Calculated properties

r²SCAN+rVV10 run on GeTeSe4 [P21/m] finished: calculated least direct gap = 0.44 eV
r²SCAN+rVV10 run on Cd6TeSe5 [P3m1] finished: volume = 29.4 Å³/atom
r²SCAN+U+rVV10 run on NaFeO4Se [P21/c] finished: magnetic moment = 0.00 μB/atom
r²SCAN run on In3Ti4B2 [Pm] finished: density = 6.46 g/cm³, energy above competing phases = 52 meV/atom, cohesive energy = 4.77 eV/atom